crystal, symmetry, case, functional, remark, result
TiSiC2, R3m, under biaxial strain of +1% in the (0001) plane, GGA-PBEsol, -, lowest optical phonon at the zone centre (negative if imaginary) 76.75 cm⁻¹
RhCuScSi2, I-4m2, -, GGA-PBEsol, -, bulk modulus 153 GPa
Pt4Sc2YLaMg2, C222, -, r²SCAN+SOC, -, formation energy -1.03 eV/atom
PbHg3S3Te, Pmn21, -, PET-OMat-S+D3(BJ) (machine-learned potential), without LO-TO splitting, highest zone-center phonon 282 cm-1
Sn6SiO8, F-43m, +2.25% shear deformation between [110] and [001], r²SCAN+D3(BJ)-ATM, -, mean electronic relative permittivity 4.932
Sr3Ag2Mg2P4, P-3m1, +1% biaxial strain in the (10-10) plane, r²SCAN+rVV10, -, computed smallest direct gap 0.859 eV
YIrP, P-62m, -, HSE, doubtful: it includes the strain energy of another functional's geometry, formation energy -1.31 eV/atom
BiAuTe2, R-3m, -, rev-vdW-DF2, without LO-TO splitting, highest zone-center phonon 118 cm-1
MgRh5, R32, at 12 GPa, r²SCAN+D3(BJ), -, volume 13.2 Å³/atom
Nb2Si3C5, R3m, -, r²SCAN, -, lowest optical phonon at the zone centre (negative if imaginary) 21.40 cm⁻¹
BiAlHg2O6, R3, -, r²SCAN, -, lowest optical phonon at the zone centre (negative if imaginary) 56.77 cm⁻¹
Mg2ScSn, P4/mmm, "+2.4% biaxial strain in the (001) plane, other dimensions held", r²SCAN+SOC, -, "density of states within about 0.2 eV of the Fermi level 0.367 states/eV per atom; mean Fermi velocity 6.545 10⁵ m/s; energy relative to the unstrained cell 11.85 meV/atom; mean in-plane stress, positive in tension 3.458 GPa"
Al4InSb2P3, Cm, -, GGA-PBEsol, -, shear modulus (Hill average) 35.26 GPa; Young's modulus (Hill average) 90.05 GPa; highest zone-centre vibration of the computed cell 426.5 cm⁻¹; energy of mixing from InAl4Sb5 and InAl4P5 in the Cm structure 43.56 meV/atom; Poisson's ratio (Hill average) 0.277; Vickers hardness (empirical estimate) 5.324 GPa
Ni4CaO8, R-3m, "uniaxial strain ∥ [0001]: -1.5%, transverse dimensions constant", rev-vdW-DF2+U, -, largest spin moment on one atom 1.729 μB
Pb2CaBiBr2Cl, P4/mmm, -, LDA, -, volume 32.6 Å³/atom
LaCaNiCu, Amm2, -, LDA, -, formation energy -0.18 eV/atom
SnScRbBr6, P312, -, r²SCAN, without LO-TO splitting, highest zone-center phonon 236 cm-1
SrMgAgSn2, I-4m2, -, r²SCAN+D3(BJ)+SOC, -, density of states within about 0.2 eV of the Fermi level 0.208 states/eV per atom
IrBr3 (iridium tribromide), C2/m, -, SOGGA11-X, -, computed smallest direct gap 4.950 eV
Zn2GaAl, C2/m, -, r²SCAN+SOC, -, computed band gap 0.00 eV
Pb2Cd2P3Sb, C2, -, r²SCAN, -, lowest optical phonon at the zone centre (negative if imaginary) 41.72 cm⁻¹
ZnMg3S2Te2, R3m, -, GGA-PBEsol, -, volume 26.4 Å³/atom
Ba2PtH4, I4/mmm, -, BEEF-vdW, -, volume 18.2 Å³/atom
ZnCdRb2F6, Fm-3m, -, HSE, -, formation energy -2.63 eV/atom
Sc2ZrS4, Cmmm, -, HSE12s, -, density of states within about 0.2 eV of the Fermi level 0.348 states/eV per atom
AlAu, Pnma, -, SevenNet-0 (machine-learned potential), doubtful: it relaxed to a cell whose proportions differ from the given one's by over 8%; without LO-TO splitting, highest zone-center phonon 253 cm-1
FeInPbF6, P3m1, -, HSE, -, computed band gap 2.16 eV
InSb3N2As2, P3m1, -, PET-MAD-S 1.6 (machine-learned potential), without LO-TO splitting, highest zone-center phonon 579 cm-1
ZrScS, P4/nmm, -, WC, doubtful: it includes the strain energy of another functional's geometry, formation energy -1.31 eV/atom
In4P2AsSb, P3m1, under biaxial strain of -1% in the (0001) plane, PET-OMAD-S (machine-learned potential), -, "energy relative to the unstrained cell 1.821 meV/atom; mean in-plane stress, positive in tension -1.051 GPa"
ZnPtRhTa, I-4m2, -, HSE, -, volume 14.8 Å³/atom
InBa3O4F, I4/mcm, -, SevenNet-l3i5 (machine-learned potential), -, shear modulus (Hill average) 23.33 GPa; Young's modulus (Hill average) 62.77 GPa; elastic constant C11 94.18 GPa; elastic constant C12 50.60 GPa; elastic constant C13 47.58 GPa; elastic constant C33 134.3 GPa